α-Al2O3 in R-3c, C on O's site next to Hf on Al's site, charge +1 / r²SCAN / Bader partial charge q on one oxygen atom lying 2.1 Å from the defect center -1.56 e / Bader partial charge q on one aluminum atom lying 2.1 Å from the defect center 2.48 e / Bader partial charge q on one aluminum atom lying 2.2 Å from the defect center 2.47 e / Bader partial charge q on one oxygen atom lying 2.2 Å from the defect center -1.54 e / Bader partial charge q on one oxygen atom lying 2.3 Å from the defect center -1.62 e / Bader partial charge q on one oxygen atom lying 2.4 Å from the defect center -1.56 e
m-HfO2, Zr(Hf)–Mg(Hf) center, charge 0 / r²SCAN / Bader partial charge q on one oxygen atom lying 1.2 Å from the defect center -1.32 e / Bader partial charge q on one oxygen atom lying 1.5 Å from the defect center -0.77 e / Bader partial charge q on one oxygen atom lying 2.1 Å from the defect center -0.74 e / Bader partial charge q on one oxygen atom lying 2.4 Å from the defect center -1.30 e / Bader partial charge q on one oxygen atom lying 2.6 Å from the defect center -1.37 e / Bader partial charge q on one oxygen atom lying 2.8 Å from the defect center -1.34 e
rhombohedral LaAlO3 in R-3c, N(O)–Hf(Al) center, charge 0 / r²SCAN / average partial charge from Bader analysis of 2 oxygen atoms 3.4 Å away from the defect center -1.55 e / average partial charge from Bader analysis of 2 oxygen atoms 3.5 Å away from the defect center -1.55 e / Bader partial charge q on one aluminum atom lying 4.9 Å from the defect center 2.52 e / Bader partial charge q on one lanthanum atom lying 5.4 Å from the defect center 2.15 e
α-cristobalite SiO2(101) with 2.4 OSiMe3 and 2.4 OH per nm², O atom (in a molecule with no bond to the surface; bonded to H and O; donating an H bond to O; one of 2 alike) of intact adsorbed H2O2, coverage 0.61 per nm² / r2SCAN on r2SCAN+rVV10 geometries (remark: one of several forms of this termination; at best metastable, as a reacted form is lower; less sure, as electrons probably drifted into a level that the hole pulls down) / Bader atomic charge q(O) in the core-hole final state, hole charge counted -0.37 e / adsorbate's uptake of Bader electrons in response to core ionisation (overstates the charge transfer) 0.24
HfZrO4 in Pc, N(O)–La(Zr) center, polar orthorhombic phase, Hf and Zr in alternate (001) planes, charge +2, on the O site with 2 Hf at 2.04 to 2.13 Å and 1 Zr at 2.17 Å, atom: O with 1 N at 1.48 Å, 2 Hf at 2.11 to 2.78 Å and 1 Zr at 2.35 Å, 1.5 Å from the defect / r²SCAN / ground-state Bader charge of O -0.89 e / Δq_Bader(O) relative to the pristine bulk 0.43 e
diamond(111)-H, every outermost C atom singly capped by H, O atom (in OH; bonded to H, and to C of the surface) of reacted atomic O (turned into OH (with H from the slab, on C)), coverage 1.14 per nm² / r2SCAN on r2SCAN+rVV10 geometries (remark: other products may be lower) / Bader charge on O in the ground state -1.19 e / Bader atomic charge q(O) in the core-hole final state, hole charge counted -0.72 e / adsorbate's uptake of Bader electrons in response to core ionisation (overstates the charge transfer) 0.34
bixbyite Y2O3, Ge(Y)–Ca(Y) center, charge 0, on the Y site with 6 O at 2.25 to 2.33 Å / r²SCAN / Bader partial charge q on one oxygen atom lying 3.6 Å from the defect center -1.43 e / Bader partial charge q on one oxygen atom lying 3.7 Å from the defect center -1.39 e / Bader partial charge q on one oxygen atom lying 4.0 Å from the defect center -1.47 e / Bader partial charge q on one yttrium atom lying 4.0 Å from the defect center 2.20 e / Bader partial charge q on one oxygen atom lying 4.3 Å from the defect center -1.46 e / Bader partial charge q on one yttrium atom lying 4.7 Å from the defect center 2.20 e
hydroxylated (0001) slab of hexagonal La2O3 (OH coverage: 10.0 nm⁻²), surface O atom (bonded to 3 La, and to W of the adsorbate; 0.7 Å below the adsorbate-free surface's top heavy atom) beside the adsorbed product of the step O-H* + WF6 → O-WF5* + HF, coverage 0.83 per nm² / r2SCAN on r2SCAN+rVV10 geometries (remark: one of several forms of this termination; the surface is metastable, as it has a lower form; the product may have lower forms) / Bader charge on O in the ground state -1.16 e
single O atom inserted into amorphous W50Si20N30, in one cell, at the most stable site, with nearby atoms W 2.04, W 2.05, W 2.07, W 2.18 Å away / r²SCAN (remark: a learned potential made the glass) / Bader charge on O -1.19 e / approximate partial molar volume of oxygen (per atom) 2.2 Å^3 / maximum host-atom displacement (W atom) 0.13 angstrom
(OH + H)/Ge(100)-(2×1) (one pair per dimer, all OH on one side of the row), surface O atom (bonded to Ge, and to Si of the adsorbate; level with the adsorbate-free surface's top heavy atom) beside the adsorbed product of the step O-H* + SiH2(NEt2)2 → O-SiH2(NEt2)* + HNEt2, coverage 0.78 per nm² / r2SCAN on r2SCAN+rVV10 geometries (remark: the product may have lower forms) / Bader charge on O in the ground state -1.45 e / Bader atomic charge q(O) in the core-hole final state, hole charge counted -0.86 e
bare Pt(111), O atom (bonded to C, and to Pt of the surface; accepting an H bond from O) of intact adsorbed hexafluoroacetylacetone (enol), coverage 0.94 per nm² / r2SCAN on r2SCAN+rVV10 geometries / Bader charge on O in the ground state -1.04 e / Bader atomic charge q(O) in the core-hole final state, hole charge counted -0.70 e / adsorbate's uptake of Bader electrons in response to core ionisation (overstates the charge transfer) 0.74
ZrSiO4 in I41/amd, N on O's site next to a vacancy of O, charge -1 / r²SCAN / Bader partial charge q on one oxygen atom lying 3.2 Å from the defect center -1.47 e / average partial charge from Bader analysis of 2 oxygen atoms 3.3 Å away from the defect center -1.50 e / average partial charge from Bader analysis of 2 oxygen atoms 3.8 Å away from the defect center -1.47 e / average partial charge from Bader analysis of 2 oxygen atoms 4.0 Å away from the defect center -1.49 e